compound & functional & remark & intralayer hop rate per path on the terrace, 25 °C [s⁻¹] & intralayer hop rate per path on the terrace, 100 °C [s⁻¹] & intralayer hop rate per path on the terrace, 250 °C [s⁻¹] & intralayer hop rate per path on the terrace, 400 °C [s⁻¹] \\
\hline
a single Cu adatom at a B step (with a triangular microfacet), with Ag in every second site of its edge, of Cu(111) & transition-state theory on RPBE with r2SCAN+rVV10's prefactor & the same calculation in r2SCAN+rVV10 missed its lab check on barriers; the adatom is metastable, as it's lower once it enters or rearranges the surface; the added element's arrangement is assumed; only a scale, as the barrier is under 3 kT & 1.8e+11 & 3e+11 & 5.1e+11 & 6.9e+11 \\
single Ir adatom at an Zn-substituted B-type step of Ir(111), with every second edge atom replaced by Zn & transition-state theory on r2SCAN+rVV10 & this method missed its lab check on barriers; the adatom is metastable, as it's lower once it enters or rearranges the surface; the added element's arrangement is assumed & 360000 & 8.5e+06 & 3.1e+08 & 2.3e+09 \\
single Rh adatom at an Co-substituted B-type step of Rh(111), with every second edge atom replaced by Co & transition-state theory on r2SCAN+rVV10 with PBEsol's prefactor & this method missed its lab check on barriers; the added element's arrangement is assumed & 1.2e+09 & 5.3e+09 & 3e+10 & 7.8e+10 \\
lone Ru adatom at a B step of Ru(0001) whose edge carries Ag in every third site, the step having a triangular microfacet & transition-state theory on PBEsol & the same calculation in r2SCAN+rVV10 missed its lab check on barriers; the adatom is metastable, as it's lower once it enters or rearranges the surface; functionals disagree on its spin; the added element's arrangement is assumed & 0.016 & 12 & 23000 & 1.5e+06 \\
Mo adatom at a close-packed step on Mo(110) with Cu at alternate step-edge sites & transition-state theory on PBEsol with r2SCAN+rVV10's prefactor & the same calculation in r2SCAN+rVV10 missed its lab check on barriers; the adatom is metastable, as it's lower once it enters or rearranges the surface; the added element's arrangement is assumed & 7.3 & 1500 & 610000 & 1.7e+07 \\